Calculated properties

CoPt₂W in Cmmm | DFT-r2SCAN | density of states N(E) averaged over approximately EF ± 0.4 eV 0.619 states/eV per atom | spin polarization near EF -37.73 % | maximum zone-centre phonon frequency ω_max of the modelled cell 232.4 cm-1 | maximum local spin moment 2.208 μ_B
FeB in Cmcm, +6.75% shear strain between [100] and [001] | CHGNet 0.3.0 (machine-learned potential) | strain-induced change in total energy 7.195 meV/atom | shearing stress 4.596 GPa